DFT results

Calculations on boron replacing a dangling-bond silicon atom back-bonded to three carbon atoms close to the interface of SiO2 with the polar surfaces of 4H-SiC (0.8 Å inside 4H-SiC from interface 1, SiO2/4H-SiC on the (0001) Si face) with HSE06 hybrid DFT (remark: one site in one model; shallow levels aren't counted) yield a stable net charge throughout the forbidden gap of the 4H polytype of SiC of 0.00 e.